DFT results

r²SCAN run on lanthanum ruthenium copper germanide La3Ru2Cu2Ge4 in Immm finished: average QTAIM charge of La = 1.54 e, average QTAIM charge of Ru = -0.63 e, average QTAIM charge of Cu = -0.49 e, average QTAIM charge of Ge = -0.60 e
r²SCAN run on PbCdOS in P63mc finished: enthalpy of formation = -0.94 eV/atom
r²SCAN+rVV10 run on francium gold arsenide FrAu2As in Cmcm finished: average Bader volume per Fr atom = 41.4 Å^3, average Bader volume per Au atom = 33.1 Å^3, average Bader volume per As atom = 24.0 Å^3
r²SCAN run on La-Pd-Ga compound La3Pd12Ga in P4/mmm finished: mean ε2 over 800–2500 nm (interband only, no Drude term) = 20
HSE run on RbScGeTe3 in P21/m finished: computed VBM–CBM gap = 1.21 eV
r²SCAN+SOC run on KInTe2O6 in Pnma finished: SOC-corrected r2SCAN band gap = 3.34 eV
r²SCAN+rVV10 run on thorium americium arsenide Th2AmAs3 in Immm finished: thorium 6d occupation number per atom = 2.6, thorium 5f occupation number per atom = 0.5, occupied Th 5f band center relative to the Fermi level = -2.11 eV, americium 6d occupation number per atom = 1.9, americium 5f occupation number per atom = 6.7, occupied Am 5f band center relative to the Fermi level = -0.62 eV
r²SCAN+U+rVV10 run on rubidium nickel gold bromide Rb2NiAuBr6 in I4/mmm finished: conduction-band density-of-states effective mass = 4.7 m0, conduction-band effective DOS at 300 K = 2.6e+20 cm⁻³, energy of the next same-spin conduction band above the lowest conduction band = 0.56 eV, effective hole mass = 0.46 m0, density-of-states mass md* for holes = 1.6 m0, effective density of states in the valence band at 300 K = 5e+19 cm⁻³
r²SCAN run on La3Pd4Ga7 in C2/m finished: La 5d partial density of states at the Fermi level per eV per La atom = 0.65, La 4f partial density of states at the Fermi level per eV per La atom = 0.084, Pd 4d partial density of states at the Fermi level per eV per Pd atom = 0.17, Ga 4s partial density of states at the Fermi level per eV per Ga atom = 0.043, Ga 4p partial density of states at the Fermi level per eV per Ga atom = 0.40
r²SCAN run on Gd(SeO4)F in Pnma finished: net spin moment = 0.00 Bohr magnetons per atom
r²SCAN run on Nb-Mo compound Nb9Mo in P2_1/m finished: niobium 4d occupation number per atom = 4.2, occupied Nb 4d band center relative to the Fermi level = -1.70 eV, molybdenum 4d occupation number per atom = 5.3, occupied Mo 4d band center relative to the Fermi level = -1.92 eV
r²SCAN run on Sc-Nb-Ru compound ScNb3Ru4 in Pmmm finished: 450 nm reflectance = 59 %, 550 nm reflectance = 58 %, 633 nm reflectance = 55 %, 650 nm reflectance = 54 %